First-principles data

With DFT (r2SCAN), we obtain for RaSiO2(OH)2 (P21/c) a field gradient Vzz (Ra) of 21.7 ×10²¹ V/m², a field gradient's asymmetry (Ra) of 0.98, a field gradient Vzz (Si) of -4.20 ×10²¹ V/m² and a field gradient's asymmetry (Si) of 0.92. Calculations on Ag₂BaSiTe₄ (I222, No. 23) with r²SCAN+rVV10 yield a field gradient Vzz (Si) of 0.66 ×10²¹ V/m², a field gradient's asymmetry (Si) of 0.49, a field gradient Vzz (Te) of 41.0 ×10²¹ V/m² and a field gradient's asymmetry (Te) of 0.70. Calculations on spinel Rh₂CuS₄ with DFT (r2SCAN) yield a field gradient Vzz (Cu) of 0.00 ×10²¹ V/m², a field gradient Vzz (Rh) of -4.79 ×10²¹ V/m², a field gradient's asymmetry (Rh) of 0.00, a field gradient Vzz (S) of -0.65 ×10²¹ V/m², a field gradient's asymmetry (S) of 0.00 and a quadrupole coupling size (S) of 1.09 MHz. With DFT (r2SCAN), we obtain for Zn₈Cu₄Y (I4/mmm, No. 139) a field gradient Vzz (Y) of 4.12 ×10²¹ V/m², a field gradient's asymmetry (Y) of 0.00, a field gradient Vzz (Cu) of -1.80 ×10²¹ V/m², a field gradient's asymmetry (Cu) of 0.87, a quadrupole coupling size (Cu) of 9.56 MHz and a highest NQR line (Cu) of 5.35 MHz. Calculations on PdMnY₂C (P4/mmm, No. 123) with DFT (r2SCAN) yield a field gradient Vzz (Y) of -18.5 ×10²¹ V/m², a field gradient's asymmetry (Y) of 0.09, a field gradient Vzz (Mn) of -20.1 ×10²¹ V/m², a field gradient's asymmetry (Mn) of 0.00, a quadrupole coupling size (Mn) of 161 MHz and a highest NQR line (Mn) of 48.2 MHz. With DFT (r2SCAN), we obtain for Ga₃Pd₂La₂ (C2/m, No. 12) a field gradient Vzz (La) of 12.4 ×10²¹ V/m², a field gradient's asymmetry (La) of 0.70, a quadrupole coupling size (La) of 61.6 MHz, a highest NQR line (La) of 12.5 MHz, a field gradient Vzz (Pd) of 8.28 ×10²¹ V/m² and a field gradient's asymmetry (Pd) of 0.76. Calculations on Cu₃Pt₂La (Cmmm, No. 65) with DFT (r2SCAN) yield a field gradient Vzz (La) of 7.13 ×10²¹ V/m², a field gradient's asymmetry (La) of 0.89, a quadrupole coupling size (La) of 35.5 MHz and a highest NQR line (La) of 6.96 MHz. With DFT (r2SCAN), we obtain for RhCu₂SeS₂ (C2/m, No. 12) a field gradient Vzz (Rh) of -1.69 ×10²¹ V/m², a field gradient's asymmetry (Rh) of 0.90, a field gradient Vzz (Se) of 4.01 ×10²¹ V/m² and a field gradient's asymmetry (Se) of 0.65.